Computed values

reaction Ni(CH2CHCH2)(Cp)* → Ni(cyclo[CCHCHCHCH])(CH2CHCH2)* + H* on Al/Ni-terminated NiAl(110) precovered with 12.8 Al per nm², 0.94 nm² surface supercell | optB88-vdW//rev-vdW-DF2 (remark: the same calculation in rev-vdW-DF2 missed its lab check on clean surfaces' barriers) | activation barrier from the adsorbed reactant 1.14 eV | energy of the transition state relative to the gas-phase reactant 0.27 eV
zb-GaN:Er with Er on 41.7% of cation sites, 0 GPa, Ga₂₈Er₂₀N₄₈ quasirandom supercell, single configuration | HSE06 on r2SCAN+rVV10 geometries (remark: not checked against measurements) | energy relative to the wurtzite phase 82.6 meV per formula unit
amorphous InGaZnO4, O atom (of a hydroxyl; neighbours Ga at 2.02 Å (which has 5 O), Zn at 2.02 Å (5 O), Ga at 2.08 Å (5 O); H at 0.970 Å; 0.97 Å from the defect) at interstitial H (charge +1; as a hydroxyl; nearest metals Ga at 2.4 Å, Ga at 2.7 Å, Zn at 2.7 Å, Ga at 2.8 Å and Ga at 3.2 Å), 1 eV broadening, energy scale calibrated to ZnO's measured peak | LAK with a full core hole on r2SCAN geometries (remark: not checked against measurements; a learned potential made the glass; includes a lasting rearrangement of the glass) | peak cross-section of the O K-edge absorption (1st of 2 peaks) 1.32 Mb | peak cross-section of the O K-edge absorption (2nd of 2 peaks) 0.76 Mb
zb-AlN:Ga with Ga on 83.3% of cation sites, 0 GPa, Ga₄₀Al₈N₄₈ quasirandom supercell, single configuration | r2SCAN+rVV10 | volume per cation site 22.30 Å³
monoanion [Ni(C₂O₄)(OH)(H₂O)₃]⁻ in water solution, octahedral, triplet, ligand bound by 2 carboxyl O; ligand, in any protonation state: oxalate | B3LYP-D4/C-PCM with no outer waters | shortest bond length from Ni to the ligand's carboxyl O 2.061 Å | longest bond length from Ni to the ligand's carboxyl O 2.066 Å | bond length from Ni to hydroxide 1.985 Å | shortest bond length from Ni to water 2.147 Å | longest bond length from Ni to water 2.160 Å
uncovered (111) face of iridium, N atom (bonded to 2 C and Ti) of intact adsorbed Ti(NMe2)4, θ = 0.98 nm⁻² | r2SCAN on r2SCAN+rVV10 geometries | Bader charge of N (ground state) -1.24 e
otherwise clean Si(001)-2×1 with an in-plane strain of −3.0%, reaction Cl* + H* → HCl(g) (recombinative desorption) at the two atoms of one dimer (Si-Cl and Si-H), surface cell area 2.22 nm² | RPBE//r2SCAN+rVV10 (remark: not checked against measurements) | reaction energy (to the separated products) 2.22 eV
Mo(110)/a-Al₂O₃/Mo(110) MIM structure with 6.2 added oxygen atoms per nm², O atom (bonded to 1 Si at 1.63 Å and 2 Al at 1.78 to 2.00 Å; bonded to the added Si; 3.3 Å into the amorphous Al2O3 from the electrode's outer plane) at Si on Al's site (2.9 Å into the amorphous Al2O3 from the electrode's outer plane) in a stack | PBEsol ΔSCF on r2SCAN geometries (remark: atoms' shifts narrowly missed their lab check; one small model of the interface; the stack has a lower, rebuilt form; includes a wider rearrangement of the stack; the oxide's binding energies are probably too high) | core-level O 1s binding energy (from the Fermi level, calibrated to one measured line) 533.23 eV
Ta-doped 2H-MoSe₂ (P63/mmc) with 4.17% of Mo sites substituted (6.7×10²⁰ cm⁻³), layered bulk, ordered array of neutral dopants, undoped r2SCAN+rVV10 cell | r2SCAN+rVV10 (remark: not checked against measurements; rough, as the carriers share unlike valleys) | mean linear lattice strain if the cell were freed -0.025 % | lattice strain along c if the cell were freed -0.719 % | lattice strain perpendicular to c if the cell were freed 0.322 % | linear lattice strain per dopant density -0.37 Å³ | calculated change in the band gap from the dopants' lattice strain alone -0.041 eV
aqueous half-reaction [CuF2(H2O)4] + e⁻ ⇌ [CuF2]⁻ + 4 H2O | LC-ωPBE-D3(BJ)/SMD//B3LYP-D4 with no outer waters and a literature proton hydration energy (remark: the same calculation in ωB97M-V/SMD missed its lab check; the method's mean absolute error on like measurements is 0.44 V) | standard reduction potential vs SHE 0.57 V
the gas-phase reaction PH3 + HF → PH2F + H2 | PBE0-D3(BJ) | magnitude of the transition state's imaginary frequency 1339 cm-1 | F-H distance in the transition state (breaking bond) 1.293 Å | P-H distance in the transition state (breaking bond) 1.738 Å | H-H distance in the transition state (forming bond) 0.905 Å | P-F distance in the transition state (forming bond) 1.963 Å
Si₂₈B₂₄N₅₄C₈H₁₀ model of amorphous SiBCN with 8 at.% hydrogen, reaction B-N + NH3 → B-NH2 + H-N of one molecule with one B-N bond, at one 1.45 Å bond picked as typical, with the attacked B bonded to 2 N and 1 C, and the leaving N to 1 B and 2 Si at angles of 104° and 116° to the bond, before the molecule comes | r2SCAN+rVV10 (remark: the glass is a bond-switching model) | Bader charge of the attacked B 2.12 e | Bader charge of the leaving N -2.31 e